Simulation summary

[GGA-PBE] MoC in F-43m, (1 1 0)-oriented surface, film thickness 9.9 Å (remark: doubtful: it includes the strain energy of another functional's geometry): surface energy σ = 1.77 J m-2
[GGA-PBE] AlB2-type HfB2 in P6/mmm: N(E) within ~0.4 eV of E_F = 0.085 states/eV per atom
[PBE+D3(BJ)] CuBr2 in C2/m, freestanding sheet, 2 ML: work function = 5.93 eV
[r²SCAN] NbMoCSi in P3m1, B substituting for C, 25% B: unit-cell parameter a = 3.010 angstrom, lattice constant c = 6.806 angstrom, avg. dopant–NN distance (6 neighbors) = 2.271 angstrom, relative change in volume per atom = 1.059 %
[GGA-PBE] Ti2ZrHfSi8 in Cm, W substitutional on Ti, site fraction 1/4: ΔE_sub = 2.06 eV
[DFT-LDA] CsCl-type RuAl, (1 1 0)-oriented surface, film thickness 4.2 Å: average nearest-neighbor distance ⟨d_NN⟩ = 2.548 angstrom, distance between the top and bottom atomic planes of the slab = 2.162 angstrom, minimum interatomic distance = 2.548 angstrom
[r²SCAN] C16 FeZr2: unit-cell parameter a = 6.224 angstrom, lattice constant c = 5.749 angstrom, crystallographic density D_x = 7.107 g/cc, average nearest-neighbor distance ⟨d_NN⟩ = 2.697 angstrom, minimum interatomic distance = 2.697 angstrom; vs experimental value: a = 6.385, c = 5.596 Å (Al2Cu type)
[GGA-PBEsol] Cd4As2S in P3m1, (11-20)-oriented surface, film thickness 4.4 Å: average nearest-neighbor distance ⟨d_NN⟩ = 2.476 angstrom, distance between the top and bottom atomic planes of the slab = 3.208 angstrom, minimum interatomic distance = 2.373 angstrom